Computed values

[HSE03] HfNi4Au (F-43m), Li substituting for Ni, 1 in 16: electronic density of states near the Fermi level (within about 0.4 eV) = 0.450 states/eV per atom
[PBEsol] Ni3CuO (Pm-3m, no. 221), cadmium replacing copper, 1/8 substitution: electronic density of states near the Fermi level (within about 0.4 eV) = 1.030 states/eV per atom
[LDA] Ti7Al (Fm-3m, no. 225): electronic density of states near the Fermi level (within about 0.4 eV) = 1.539 states/eV per atom
[optB88-vdW] Sr3Pd2As3 (P2_1/m, no. 11), neutral antisite arsenic on the palladium sublattice, 32 atoms per supercell: electronic density of states near the Fermi level (within about 0.4 eV) = 0.333 states/eV per atom
[r2SCAN] BaPtAl6 (P4/mmm), neutral Ba vacancy, 32-atom cell: electronic density of states near the Fermi level (within about 0.4 eV) = 0.320 states/eV per atom
[r²SCAN+SOC] Ca2Pd6As3 (P31m): electronic density of states near the Fermi level (within about 0.4 eV) = 0.318 states/eV per atom
[r²SCAN+SOC] HfTaNbC3 (P3m1, no. 156): electronic density of states near the Fermi level (within about 0.4 eV) = 0.388 states/eV per atom
[HSE06] In4Al2N5As (Cm), Ga substituting for Al (4-fold site), 1 in 6: electronic density of states near the Fermi level (within about 0.4 eV) = 0.050 states/eV per atom